a free-standing (100) film of 6 cation layers cut from polar orthorhombic (Pca21) ZrO2, polar axis c, 1×2 cell, bare, doped with 1 Sn for Zr per 51 Å² cell, dopants in the second cation layer; one-shot HSE06 on r2SCAN+rVV10 orbitals and geometries (remark: not checked against measurements); solution energy (taking up rutile SnO2 and giving off monoclinic ZrO2) 0.221 eV per Sn